Calculated properties

Within r2SCAN meta-GGA, CsCr3OS4 (space group C2/m) is found to have a formation energy of -1.35 eV/atom. ErPt2Si2 (space group P4/nmm) was studied in r2SCAN meta-GGA, where its formation energy equals -1.14 eV/atom.